Calculated properties

Formula, Space group, System, Theory, Remark, ⁸⁹Y isotropic hyperfine coupling constant [MHz], ⁸⁹Y dipolar hyperfine coupling constant T (A∥ = A_iso + 2T) [MHz]
cubic yttrium(III) oxide, "Ia-3, #206", "Zr on the Y site adjacent to an Y vacancy, charge -1, spin 1/2, on the Y site with 6 O at a mean 2.28 Å and the Y site with 6 O at a mean 2.28 Å, about C1 symmetry, nucleus: Y with 6 O at 2.23 to 2.32 Å, 2.3 Å from the atom with the most spin", DD-PBE0 on HSE06 geometries, this charge is never the stable one; the isotropic part lacks core polarization, 6.56, -0.42